Q: What does r2SCAN give for V3CrIr4 (Cmmm)?
A: The plasma frequency is 4.11 eV, the RMS Fermi velocity is 3.54 ×10⁵ m/s, the product of resistivity and mean free path is 11.6 ×10⁻¹⁶ Ω m², the lowest Drude plasma frequency is 3.77 eV, the maximum plasma energy ħω_p is 4.61 eV and the ρλ along the most favorable axis is 9.33 ×10⁻¹⁶ Ω m².

Task: estimate the r²SCAN+rVV10 result for C22H30O4S2Si2 (P-1).
Answer: convex hull distance ΔE_hull 332 meV per atom, cohesive energy 4.58 eV per atom and ρ 1.35 g cm⁻³

Task: estimate the r²SCAN+U+rVV10 result for CsMgTiI6 (C2).
Answer: average Bader volume per Cs atom 40.6 Å3, average Bader volume per Mg atom 6.5 Å3, average Bader volume per Ti atom 11.7 Å3 and average Bader volume per I atom 50.5 Å3

Task: estimate the r2SCAN result for DyMn6Sn6 (P6/mmm).
Answer: Dy 5d partial density of states at the Fermi level per eV per Dy atom 0.57, Mn 3d partial density of states at the Fermi level per eV per Mn atom 0.67, Sn 5s partial density of states at the Fermi level per eV per Sn atom 0.024 and Sn 5p partial density of states at the Fermi level per eV per Sn atom 0.26

Task: estimate the r²SCAN+rVV10 result for Tl2Mg3Cl8 (C2/m).
Answer: DOS effective mass m_d* of the conduction band 4.4 m_0, conduction-band effective DOS at room temperature 2.3e+20 cm^-3, energy difference between the first and second conduction bands 0.04 eV, effective hole mass 1.2 m_0, valence-band density-of-states effective mass 2.1 m_0 and hole effective density of states (Nv) at room temperature 7.7e+19 cm^-3

Q: What does r²SCAN+rVV10 give for PuSeBr (Pmmn)?
A: The ΔH_f is -1.88 eV per atom.

Q: What does r2SCAN give for Ir2In2Ga (Immm)?
A: The ΔH_f is -0.37 eV per atom.

Task: estimate the r²SCAN+U result for Mn2P4O13 (C222_1).
Answer: volume 11.8 Å³/atom

Q: What does r2SCAN give for Pb3(PO4)2 (C2/c)?
A: The stiffness matrix element C46 is -13.7 GPa.

Task: estimate the r2SCAN result for tin-119 Mössbauer spectra of β-Ag8SnSe6.
Answer: isomer shift (IS) at the Sn site relative to CaSnO3 or SnO2 1.62 mm/s, Mössbauer quadrupole splitting of tin -0.24 mm/s, EFG V_zz (Sn) 2.88 ×10²¹ V/m² and η_Q(Sn) 0.03

Task: estimate the r2SCAN result for Y2CoSi (P2_1/m).
Answer: EFG V_zz (Co) 7.47 ×10²¹ V/m², η_Q(Co) 0.52, modulus of the cobalt nuclear quadrupole coupling e²Qq/h 75.9 MHz, highest zero-field quadrupole resonance frequency of the Co nuclei 15.8 MHz, EFG V_zz (Si) 1.68 ×10²¹ V/m² and η_Q(Si) 0.22

Task: estimate the r2SCAN result for Sr3Pd2Si4 (C2/m).
Answer: volume 23.4 Å³/atom

Task: estimate the r2SCAN result for Ag2NpO2(PO4)2 (C2/m).
Answer: volume 14.1 Å³/atom

Q: What does r²SCAN shifted to the HSE06 gap give for Na3Cd2NpS6 (C2/m)?
A: The calculated onset energy in excess of the band gap E_g is 0.15 eV, the absorption threshold for vertical transitions at α = 10 μm⁻¹ is 1.96 eV, the absorption coefficient at 589 nm from direct transitions is 13 per μm and the limiting efficiency of a 0.5-micrometre-thick solar cell based on the direct absorption spectrum is 26.3 %.

Task: estimate the r2SCAN result for AuZn4Ga (Imma).
Answer: occupation n_4p per Ga atom 3.2 and DOS-weighted average of E − E_F over occupied Ga 4p states -3.94 eV

Task: estimate the r2SCAN result for V5Ga3 (I4/mcm).
Answer: occupation n_3d per V atom 3.9, DOS-weighted average of E − E_F over occupied V 3d states -1.45 eV, occupation n_4s per Ga atom 1.2, DOS-weighted average of E − E_F over occupied Ga 4s states -6.99 eV, occupation n_4p per Ga atom 2.6 and DOS-weighted average of E − E_F over occupied Ga 4p states -2.82 eV

Task: estimate the r2SCAN result for δ-Pu.
Answer: absorption cross section per unit volume of a small sphere in water from 400 to 700 nm 8.1 μm²/μm³ and absorption cross section per unit volume of a small sphere in water from 700 to 1350 nm 2.4 μm²/μm³

Q: What does r2SCAN give for Pd8Bi4Se (Pmm2)?
A: The absorption cross section per unit volume of a small sphere in water from 400 to 700 nm is 17 μm²/μm³ and the absorption cross section per unit volume of a small sphere in water from 700 to 1350 nm is 4.3 μm²/μm³.

Q: What does HSE06 give for AgTeO4 (P2/m)?
A: The calculated direct band gap is 1.92 eV and the calculated band gap in the presence of spin-orbit coupling is 1.87 eV.

Q: What does HSE06 give for NaNiNpS3 (Cmcm)?
A: The calculated direct band gap is 1.48 eV.

Q: What does r2SCAN give for HfAu6Al (C2/m)?
A: The spectral reflectance R(λ) at 450 nm is 55 %, the spectral reflectance R(λ) at 550 nm is 62 %, the spectral reflectance R(λ) at 633 nm is 66 % and the spectral reflectance R(λ) at 650 nm is 66 %.

Task: estimate the r2SCAN result for Ho2CoGa8 (P4/mmm) (remark: metallic, and in good metals electrons carry most of the heat).
Answer: B/G 1.64, longitudinal wave speed c_L 4.41 km s⁻¹, shear wave velocity 2.56 km s⁻¹, mean acoustic wave velocity 2.84 km s⁻¹, Debye temperature 326 K and κ_ph,min 0.79 W/m-K

Task: estimate the r2SCAN result for Ca2Au2Al (C2/c).
Answer: EFG V_zz (Ca) 1.94 ×10²¹ V/m², η_Q(Ca) 0.69, modulus of the calcium nuclear quadrupole coupling e²Qq/h 1.91 MHz, highest zero-field quadrupole resonance frequency of the Ca nuclei 0.389 MHz, EFG V_zz (Al) -1.09 ×10²¹ V/m² and η_Q(Al) 0.54

Task: estimate the r2SCAN result for Sc2CoPt (P4/mmm).
Answer: log-log slope of magnetic moment versus volume 1.56 and B 126 GPa

Task: estimate the r²SCAN with spin–orbit coupling result for Cs2Ag2ThS4 (C2/m).
Answer: valence-band spin splitting 0.00 meV, spin-splitting parameter α of the valence band 0.00 eV Å, conduction-band spin splitting 0.00 meV and conduction-band spin-splitting constant α 0.00 eV Å

Q: What does r2SCAN give for Ta4CoRh (P4/mcc)?
A: The spectral extent of optical hyperbolicity is 0.00 eV and the absorptive part ε_2 of the interband dielectric function averaged from 800 to 2500 nm is 59.

Task: estimate the r²SCAN shifted to the HSE06 gap result for BaBe2(BO3)F3 (P6_3).
Answer: refractive index perpendicular to the c axis at 589 nm 1.56 and RI at 589 nm (along c) 1.51

Task: estimate the r²SCAN+rVV10 result for CsNaCdS2 (I-4m2).
Answer: band-gap shift per unit pressure 47.4 meV/GPa, calculated dE_g/d ln V -1.23 eV, calculated direct band gap deformation potential ∂E_g,dir/∂ln V -1.23 eV and B 26.0 GPa

Task: estimate the r2SCAN result for Zr2Au3 (I4/mmm).
Answer: real part of the dielectric constant at a wavelength of 633 nm 2.8 and imaginary part of the dielectric function at 633 nm 18

Q: What does r²SCAN+U give for CrO(PO4) (P-1)?
A: The stiffness matrix element C45 is 13.8 GPa, the stiffness matrix element C46 is 12.9 GPa and the stiffness matrix element C56 is 11.7 GPa.

Q: What does r²SCAN+rVV10 give for CuC4N2H4Cl2 (C2/m)?
A: The avg. Bader charge (Cu) is 1.06 e, the avg. Bader charge (C) is 0.55 e, the avg. Bader charge (N) is -1.30 e, the avg. Bader charge (H) is 0.15 e and the avg. Bader charge (Cl) is -0.64 e.

Q: What does r2SCAN give for Ca8RhSn2 (C2/m)?
A: The modulus of rigidity is 18.5 GPa, the Young's modulus E is 46.2 GPa, the Poisson's ratio ν is 0.25, the ρ is 3.25 g cm⁻³, the B is 30.1 GPa and the Ranganathan–Ostoja-Starzewski anisotropy index is 0.90.